Computed values

crystal; symmetry; system; functional; result
VLi3Cl6; C2; -; DFT-r2SCAN; V/N 20.0 A^3/atom
IrScGe; Pnma; -; DFT-r2SCAN; blueshift of the highest-frequency Raman-active mode under 1% linear compression 14.8 cm-1
D022 titanium trialuminide; I4/mmm; -; DFT-r2SCAN; "intermediate-to-maximum principal plasma frequency ratio 1; α_sol (flat surface) 47 %; T_vis (daylight, 200 nm thick film) 0.00 %; plasmonic quality factor −ε1/ε2 at 555 nm 0.00; spectral reflectance at 555 nm 57 %; reflectance difference between polarizations at 555 nm 5 points"
AgZn2GaS4; I-42m; temperature: 300, mass of: Ag, mass: 65.4; Boltzmann equation in r2SCAN, with Ag's mass set to 65.4; "share of κ_lat due to interband phonon tunnelling at room temperature (r2SCAN, Boltzmann equation, mass substitution on one element) 2.00 %; relative weight of four-phonon processes in the scattering of heat-conducting phonons at room temperature after changing the mass of one atomic species (r2SCAN Boltzmann transport) 24.0 %; phonon MFP at 50% κL accumulation at room temperature from the r2SCAN BTE with the atomic mass of one element modified 136.3 nm; lattice thermal conductivity along the a axis at room temperature from the Boltzmann transport equation in r2SCAN with the atomic mass of one element changed 7.02 W m-1 K-1; b-direction κph at room temperature from the Peierls–Boltzmann equation at the r²SCAN level, with one element assigned a different atomic mass 7.02 W m-1 K-1; κL along c at room temperature (r2SCAN BTE, mass of one atomic species changed) 6.26 W m-1 K-1"